Simulation summary

crystal	system	theory	remark	result
zero-bias junction of FE Hf₀.₅Zr₀.₅O₂(001) (Pca2_1) with O-terminated RuO₂(100) on both sides	8 cation planes thick, ordered alloy, rutile RuO2 strained to fit the film, abrupt single-domain model, polarization counted from cubic fluorite, with 1 O added for each outermost cation at its top interface, polarized away from the top interface, at the interface that the polarization points away from	r2SCAN+rVV10	not checked against measurements; the film reconstructed here	2D density of Zr(film)···O(electrode) close contacts 3.8 per nm²; smallest interatomic separation between film-side Zr and electrode-side O 2.22 angstrom; average Zr(film)–O(electrode) bond length 2.47 angstrom; 2D density of Hf(film)···O(electrode) close contacts 1.3 per nm²; smallest interatomic separation between film-side Hf and electrode-side O 2.33 angstrom; average Hf(film)–O(electrode) bond length 2.33 angstrom
first intermediate in the aqueous cleavage of the Zr-N bond of ZrF3-NH2 (a cluster model of the oxidised surface of a nitride of Zr) by HF2⁻	3 further explicit waters, etchant at 1 mol/L, a path on which the metal first binds the new group; at this point: with the bond whole and a new group other than water on the metal	ωB97M-V/SMD//B3LYP-D4	-	WBI(Zr–N_leaving) 0.34; IAO-derived charge of the zirconium center 1.89 e; IAO charge on the leaving N -0.81 e; Wiberg bond order (WBO) of the new zirconium–oxygen bond 0.47